Calculated properties

compound, case, functional, remark, result
α-cristobalite SiO2(101) with 4.9 × 10¹⁴ NH2 groups per cm², "reaction N-H* + HfCl4 → N-HfCl3* + HCl (first ligand exchange), 1.63 nm² cell", rev-vdW-DF2//r²SCAN+rVV10, "r2SCAN+rVV10 missed its lab check on barriers; the surface is metastable, as it has a lower form", "Ea (relative to the adsorbed state) 1.14 eV; relative energy of the transition state (zero = separated reactants) -0.29 eV; Ea,rev (from adsorbed products) 0.07 eV; overall barrier height, largest energy difference between any state and a later, higher one, counting desorption 1.35 eV"
otherwise clean Si(001)-2×1 with rebonded SB steps, "reaction SiH2Cl* → SiHCl* + H* (decomposition of an adsorbed fragment; the group's H moves to a surface Si atom that is two bonds from its site, and its Si atom bonds to a surface Si atom that is bonded to its site) at two neighbouring rebonded atoms at a step's foot (Si-SiH2Cl and Si-Cl), 4.73 nm² cell", RPBE//r²SCAN+rVV10, "r2SCAN+rVV10 missed its lab check on barriers; a bare dimer is flat rather than buckled in some state; its electronic state is in doubt; the steps were kept buckled, though a level form with spins is lower in some methods", ΔE‡ 0.62 eV; ΔE‡_rev 0.99 eV; overall energy barrier (largest rise from any state to a later one) 0.67 eV